DFT results

r²SCAN predicts that ThIrSb (F-43m) (temperature: 900, carriers: holes, doping: 19) has an effective POP energy of 13 meV and a P-wave modulus M as provided to AMSET of 186 GPa.